Simulation summary

CaHfTa2O8 (P2, no. 3); MACE-MPA-0 (machine-learned potential); lowest Γ-point phonon frequency excluding acoustic modes (imaginary reported as negative): 88.77 cm^-1
FeSbI (Pmn21, no. 31); PBEsol; lowest Γ-point phonon frequency excluding acoustic modes (imaginary reported as negative): 108.3 cm^-1
copper thiogallate (R-3m, no. 166); LDA; lowest Γ-point phonon frequency excluding acoustic modes (imaginary reported as negative): 122.8 cm^-1
Sc6InB2Sb (P4/mmm, no. 123); PET-OMAD-S (machine-learned potential); lowest Γ-point phonon frequency excluding acoustic modes (imaginary reported as negative): 84.86 cm^-1
Ta4VC5 (R-3m, no. 166); PET-OMat-S (machine-learned potential); lowest Γ-point phonon frequency excluding acoustic modes (imaginary reported as negative): 80.87 cm^-1
Ca2InPO2 (I4/mmm); MACE-MPA-0 (machine-learned potential); lowest Γ-point phonon frequency excluding acoustic modes (imaginary reported as negative): -156.8 cm^-1
NbW2Mo3 (C2/m, no. 12); PET-MAD-S 1.6 (machine-learned potential); lowest Γ-point phonon frequency excluding acoustic modes (imaginary reported as negative): 116.8 cm^-1
Zr2Mo2InTe8 (Imm2, no. 44); MACE-MPA-0 (machine-learned potential); lowest Γ-point phonon frequency excluding acoustic modes (imaginary reported as negative): 39.76 cm^-1